We ran r²SCAN+rVV10 on the reaction SiH2Cl2(g) → SiHCl2* + H* (dissociative adsorption; SiHCl2 goes to the Ge atom and H to the Si atom) at the two atoms of one dimer (bare Si and bare Ge) on otherwise H-passivated Si(001)-2×1 surface (2.36 nm² surface cell) and found that its Si-Ge bond length of the newly formed bond in the product is 2.36 Å and its H-Si bond length of the newly formed bond in the product is 1.49 Å.
When the reaction SiH3Cl → SiH3* + Cl* on clean p(2×2)-reconstructed Ge(100) surface with asymmetric dimers (1.28 nm² supercell) is calculated with r²SCAN+rVV10, the length of the new Si-Ge bond in the product is 2.38 Å and the length of the new Cl-Ge bond in the product is 2.21 Å.